otherwise H-terminated Si(110), reaction F* + H* → HF(g) (recombinative desorption) at two top atoms that face each other across a trough (Si-F and Ge-H), 1.25 nm² cell by r2SCAN+rVV10 (remark: the saddle may be that of another motion) → TS distance between the F and H atoms that become bonded 0.96 Å, TS bond length of the Ge–H bond that is cleaved 3.12 Å, TS bond length of the Si–F bond that is cleaved 2.07 Å, minimum possible magnitude of the imaginary frequency at the saddle point 293 cm⁻¹